First-principles data

HSEsol predicts that a (110)-oriented tetragonal CuSrGe surface in I4_1md (4.6 Å thick film) has a work function of 2.66 eV.
HSE12 gives tetragonal Sn4GeTe5 in I4 a calculated smallest direct gap of 0.803 eV.
DFT (r2SCAN) predicts that a (100)-oriented tetragonal Au8Cr surface in I4/mmm (8.6 Å thick film) has a density of states within about 0.2 eV of the Fermi level of 0.340 states/eV per atom, a spin polarisation near the Fermi level of 18.47 % and a largest spin moment on one atom of 3.923 μB.
DFT (PBEsol) gives orthorhombic AlCo5MoTa in Amm2 a volume of 11.8 Å³ per atom.
PET-OMAD-S (machine-learned potential) predicts that Ga6AlInAs7Sb in Cm has a bulk modulus of 60 GPa.
vdW-DF3-opt2 gives a thin (100)-oriented layer of MgBa2AsSb (slab thickness of about 10 Å, indexed in the ordered cell, Ba atoms nearest the surface replaced with Sr) an electron affinity of 3.22 eV.
DFT (r2SCAN) predicts that tetragonal ZnCdS2 in I-42d has a calculated band gap of 1.97 eV.
hybrid DFT (HSE06) predicts that monoclinic Ti2Ga2O7 in P2_1/c has a lattice constant a of 5.208 Å, a lattice constant b of 9.876 Å, a lattice constant c of 5.510 Å, a density of 4.129 g/cm³, a mean distance to the nearest neighbour of 1.807 Å and a β of the conventional cell of 99.84 °.
hybrid DFT (HSE06) gives a (110)-oriented monoclinic SnCuBa surface in C2/m (16.6 Å thick film) (remark: doubtful: it includes the strain energy of another functional's geometry) a surface energy of 0.72 J/m².
DFT (PBEsol) gives Y_Mo in monoclinic Al5Mo in C2/c (site fraction 1/6) a density of states within about 0.4 eV of the Fermi level of 0.270 states/eV per atom.
hybrid DFT (HSE06) gives Mn substituting for Al (site 2 of 3) in Ga4Al3N7 in Cm (11.1% Mn) a calculated widest gap near the Fermi level of 1.668 eV, a calculated gap between filled and empty levels of 1.668 eV, a net spin moment of the cell of 4 μB and a largest spin moment on one atom of 3.429 μB.
hybrid DFT (HSE06) gives Co_In^{×} (12-fold site) in tetragonal In5CoHf in P4/mmm (supercell of 28 atoms) a density of states within about 0.4 eV of the Fermi level of 0.322 states/eV per atom, a spin polarisation near the Fermi level of -1.70 %, a net spin moment of the cell of 5.749 μB and a largest spin moment on one atom of 1.966 μB.
rVV10 predicts that P_Sn in rhombohedral SnGaBiTe in R3m (site fraction 1/7) has a density of states within about 0.4 eV of the Fermi level of 0.192 states/eV per atom.
hybrid DFT (HSE06) predicts that hexagonal Fe3Sc2Si in P6_3/mmc has a density of states within about 0.4 eV of the Fermi level of 0.384 states/eV per atom, a spin polarisation near the Fermi level of -35.31 % and a largest spin moment on one atom of 3.012 μB.
DFT (r2SCAN) gives the (100) surface of Ba4AsBr5 in Immm (9.7 Å film) an electron affinity of 1.79 eV.
HISS gives the (001) surface of Ir2Ni in Pnma (15.8 Å film) a calculated band gap of 0.00 eV.
optB88-vdW predicts that F_O (1-fold site) in tetragonal VMoO5 (vanadyl molybdate) in P4/n (with 5% fluorine) has a calculated gap between filled and empty levels of 0.000 eV.
hybrid DFT (HSE06) predicts that Au_Mg (site 1 of 3) in orthorhombic ZnMg2O3 in Cmmm (site fraction 1/16) has a calculated widest gap near the Fermi level of 2.354 eV, a calculated gap between filled and empty levels of 2.354 eV, a net spin moment of the cell of 1 μB and a largest spin moment on one atom of 0.540 μB.
DFT (r2SCAN) predicts that Hf_Nb^{×} in trigonal Nb2HfK3O9 in P-3m1 (supercell of 30 atoms) has a density of states within about 0.4 eV of the Fermi level of 0.461 states/eV per atom.
HSEsol predicts that Ni_Cu in tetragonal CuZr2Te4 in I4_1/amd (site fraction 1/4) has a density of states within about 0.4 eV of the Fermi level of 0.384 states/eV per atom.
SOGGA predicts that O_i^{×} in tetragonal Cu3Ag4 in I4mm (35-atom host supercell, Ag-rich regime) (remark: doubtful: it includes the strain energy of another functional's geometry) has a defect formation energy of -0.56 eV.
DFT (r2SCAN) predicts that Zr_Sr in cubic Ca7Sr in Fm-3m (site fraction 1/4) has a substitution energy of 1.73 eV.
hybrid DFT (HSE06) gives the (010) surface of Cs2PdS2 in Cmc21 (12.5 Å film) a mean distance to the nearest neighbour of 2.748 Å, a distance between the film's outermost nuclei of 10.84 Å and a shortest distance between two atoms of 2.381 Å.
MACE-MPA-0+D3(BJ) (machine-learned potential) predicts that Te_S (site 2 of 3) in triclinic SnZnCu2S3Se in P1 (site fraction 1/12) has a substitution energy of 1.02 eV.
DFT (r2SCAN) predicts that Si_Ga in tetragonal Ga4Pd3Y in P4/mmm (site fraction 1/16) has a lattice constant a of 4.078 Å, a lattice constant c of 8.648 Å, a mean distance from the doped site to its 4 nearest neighbours of 2.439 Å and a change in volume per atom of -0.471 %.
HISS gives trigonal Al6RhGe2 in P31m a density of states within about 0.4 eV of the Fermi level of 0.164 states/eV per atom.
MS0 predicts that a 2D sheet of CaOCl has an electron affinity of 3.48 eV.
DFT (PBEsol) predicts that a (10-10)-oriented trigonal Pt2CoO6 surface in P-31m (13.2 Å thick film) has a net moment of 0.33 μB per atom.
r2SCAN+SOC predicts that the (11-20) surface of RbAlSbH in R3m (8.7 Å film) has an ionization potential of 3.75 eV.
HSE12s gives Te_P (4-fold site) in orthorhombic WP2 (tungsten diphosphide) in Cmc2_1 (site fraction 1/24) a density of states within about 0.4 eV of the Fermi level of 0.117 states/eV per atom.
hybrid DFT (HSE06) gives a (110)-oriented cubic AlCuPt surface in F-43m (6.1 Å thick film) (remark: doubtful: it includes the strain energy of another functional's geometry) a surface energy of 1.12 J/m².
WC gives cubic AgBC4N4 (silver tetracyanoborate) in P-43m a calculated widest gap near the Fermi level of 4.370 eV and a calculated gap between filled and empty levels of 4.370 eV.